The reaction N-BCl2* + N2H4 → N-BCl(NHNH2)* + HCl (co-reactant's ligand exchange; following N-H* + BCl3 → N-BCl2* + HCl; the grafted B is bonded to one NH of the surface) on β-Si3N4(0001) with 6.0 NH2 and 6.0 NH per nm² (1.50 nm² cell) was studied in transition-state theory on RPBE//r2SCAN+rVV10 (remark: r2SCAN+rVV10 missed its lab check on barriers; the products lie above the transition state), where its log10(rate/s⁻¹) per free site from the gas at 1 Torr, 200 °C equals -3.4, its log10(rate/s⁻¹) per free site from the gas at 1 Torr, 300 °C equals -2.7, its log10(rate/s⁻¹) per free site from the gas at 1 Torr, 400 °C equals -2.3, its common logarithm of the rate constant in s⁻¹ for the adsorbed reactant to cross the barrier at 100 °C equals 4.4, its common logarithm of the rate constant in s⁻¹ for the adsorbed reactant to cross the barrier at 200 °C equals 6.2 and its common logarithm of the rate constant in s⁻¹ for the adsorbed reactant to cross the barrier at 300 °C equals 7.4.
Within B2GP-PLYP-D3(BJ)//ωB97X-D3(BJ), the gas-phase dissociative electron attachment e⁻ + Zn(tBu)2 → Zn(tBu)⁻ + tBu (remark: not checked against measurements) is found to have a thermodynamic energy threshold E_thr at 0 K of 1.53 eV.